Computed values

Compound; Space group; Case; Method; Lattice parameter a [Å]; Length of lattice vector c [Å]; Calculated density [g/cm3]; Average nearest-neighbor distance ⟨d_NN⟩ [Å]; Shortest Se–neighbor distance in the first coordination shell [Å]; First-shell Se bond distance (max.) [Å]
trigonal Hf3SSe5; No. 156; under 2 GPa; PBE+D3(BJ); 3.658; 17.57; 7.848; 2.623; 2.648; 2.662